Calculated properties

Compound, System, Method, Remark, Zn 1s BE shift (initial state only) vs. mean Zn BE of the defect-free film [eV], "Initial-state contribution to the Zn 1s binding energy shift, referenced to the same atom with no defect present [eV]"
InGaZnO4 in a low-density amorphous state at 5.53 g/cm³, "Zn atom (bonded to 4 O; to 5 O without the defect; 3.96 Å from the defect) at an O vacancy (charge 0; the missing O was bonded to 2 In and 2 Ga; nearest metals Ga at 1.7 Å, In at 1.8 Å, In at 2.4 Å, Ga at 2.5 Å and In at 3.3 Å)", DFT (r2SCAN), not checked against measurements; a learned potential made the glass; with the core hole its sign may differ, -0.23, 0.12